First-principles data

formula  space group  functional  result
monoclinic Mg(BF4)2  C2/m  r2SCAN+rVV10  mean atoms-in-molecules (AIM) charge on Mg 1.82 e; mean atoms-in-molecules (AIM) charge on B 2.53 e; mean atoms-in-molecules (AIM) charge on F -0.86 e
tetragonal Ca3LaZn4  P4/mmm  DFT (r2SCAN)  mean atoms-in-molecules (AIM) charge on Ca 1.30 e; mean atoms-in-molecules (AIM) charge on La 1.10 e; mean atoms-in-molecules (AIM) charge on Zn -1.25 e